Simulation summary

Calculations on a neutral carbon-site vacancy (V_C) (site 2 of 4) in Hf2Zr5C7 (R-3m) (supercell of 42 atoms) with DFT-r2SCAN yield a mean outward NN displacement Δr around the defect of 0.111 Å and a maximum host-atom displacement of 0.112 Å. With DFT-r2SCAN, we obtain for a neutral aluminum-site vacancy (V_Al) in YCu3Al2 (P6/mmm) (supercell of 54 atoms) a mean outward NN displacement Δr around the defect of -0.039 Å and a maximum host-atom displacement of 0.270 Å. Calculations on a neutral bromine-site vacancy (V_Br) (site 1 of 2) in WCl2Br2 (Immm) (supercell of 30 atoms) with r²SCAN+rVV10 yield a mean outward NN displacement Δr around the defect of -0.004 Å and a maximum host-atom displacement of 0.189 Å. With DFT-PBEsol, we obtain for a neutral copper-on-cobalt antisite defect (Cu_Co) in CoAgCu (C2/m) (supercell of 36 atoms) a mean outward NN displacement Δr around the defect of 0.023 Å and a maximum host-atom displacement of 0.099 Å. Calculations on a neutral silicon-site vacancy (V_Si) in ZrWCoSi2 (I-4m2) (supercell of 25 atoms) with DFT-r2SCAN yield a mean outward NN displacement Δr around the defect of -0.381 Å and a maximum host-atom displacement of 1.108 Å. With DFT-r2SCAN, we obtain for a neutral hydrogen-site vacancy (V_H) (4-fold site) in LuCoH3 (Cmcm) (supercell of 30 atoms) (remark: doubtful: a label or description may not fit the structure that was computed) a mean outward NN displacement Δr around the defect of 0.009 Å. Calculations on a neutral tantalum-site vacancy (V_Ta) in K4Ta3BiO12 (Im-3m) (supercell of 40 atoms) with DFT-r2SCAN yield a mean outward NN displacement Δr around the defect of 0.105 Å and a maximum host-atom displacement of 0.121 Å. With DFT-r2SCAN, we obtain for a neutral C vacancy (site 3 of 3) in Ti6C5O (C2/m) (36-atom cell) a mean outward NN displacement Δr around the defect of 0.100 Å and a maximum host-atom displacement of 0.112 Å. With DFT-r2SCAN, we obtain for a neutral Mg vacancy in MgAuF5 (P-1) (28-atom cell) a mean outward NN displacement Δr around the defect of 0.018 Å and a maximum host-atom displacement of 0.382 Å. With DFT-r2SCAN, we obtain for a neutral manganese-on-chromium antisite defect (Mn_Cr) in CrMn2Co (P4/mmm) (supercell of 32 atoms) (remark: doubtful) a mean outward NN displacement Δr around the defect of 0.045 Å and a maximum host-atom displacement of 0.046 Å. Calculations on a neutral K vacancy in KAlS2 (C2) (32-atom cell) with DFT-r2SCAN yield a mean outward NN displacement Δr around the defect of -0.056 Å and a maximum host-atom displacement of 0.249 Å. With DFT-r2SCAN, we obtain for a neutral germanium-on-silicon antisite defect (Ge_Si) in SnGe2Si3N8 (R-3m) (supercell of 28 atoms) a mean outward NN displacement Δr around the defect of 0.059 Å and a maximum host-atom displacement of 0.066 Å.